Compound & Method & Remark & Result \\
\hline
trigonal GeO$_2$(10$\bar{1}$0) on a ZnF$_2$(101) substrate & r2SCAN+rVV10 & - & work per unit area to separate the interface into two free surfaces 2.29 J/m²; minimum interfacial distance 1.78 Å; potential step due to the interface dipole 0.45 eV \\
crystalline Mo3Zr on amorphous HfO2 with 4.5 O/nm² between them & r2SCAN with HSE06 band edges & a learned potential made the glass; doubtful & hole injection barrier 3.921 eV \\